perovskite SrZrO3 with 1 In for Zr and 1 Nb for Zr in 8 formula units, lowest arrangement found, stress-free, space group P-1, pseudocubic axes a ≤ b ≤ c by PBEsol on r2SCAN+rVV10 geometries (remark: this method missed its lab check) -> ε$_∞$,aa 4.70, ε$_∞$ along b 4.72, ε$_∞$ along c 4.71
anatase TiO$_2$:In,V (1 In and 1 V at Ti sites, 16-formula-unit cell), lowest-energy configuration found, zero stress, space group P1, axes of the ideal anatase cell with a ≤ b by LDA (remark: the same calculation in PBEsol on the r2SCAN+rVV10 structure missed its lab check) -> ε$_∞$,aa 6.76, ε$_∞$ along b 6.61, ε$_∞$ along c 6.19